First-principles data

compound  symmetry  case  theory  cell volume per atom [Å³ per atom]
ordered W$_{0.5}$Mo$_{0.5}$O$_3$  P4mm  uniaxially strained by +0.8% along [100]  GGA-PBE  14.5
Mg2PdAg  P4/mmm  +1.2% biaxial strain in the (110) plane  PET-OMat-S (machine-learned potential)  17.7